Computed values

one Cr atom adsorbed on a freestanding 1H-MoS2 monolayer bearing one upper-surface V_S, at 6% biaxial tension, at the first-order saddle point of the penetration path by r²SCAN+rVV10 → z coordinate relative to the sheet's mid-plane 0.40 Å, Bader charge on the Cr atom 0.90 e, Hirshfeld magnetic moment of Cr 2.54 μB, spin moment of the whole cell (N↑ − N↓) 2 μB, shortest Cr–S interatomic distance 2.28 Å, shortest Cr–Mo interatomic distance 2.44 Å
one Br atom on free-standing monolayer h-BN, Stone–Wales defected, transition state for passage through the defect, whose two faces differ after relaxation, one taken as the upper by r²SCAN+rVV10 (remark: bonds of the sheet break open; new bonds form within the sheet; the guest pulls one of the sheet's atoms from its place; the atom heals the defect) → signed height above the sheet's mid-plane -0.07 Å, Br Bader charge -0.66 e, PAW-sphere magnetic moment of Br 0.00 μB, distance d(Br–B) from the guest Br to the sheet's closest B 1.85 Å, maximum displacement of the membrane atoms 3.27 Å, substrate deformation energy 5.55 eV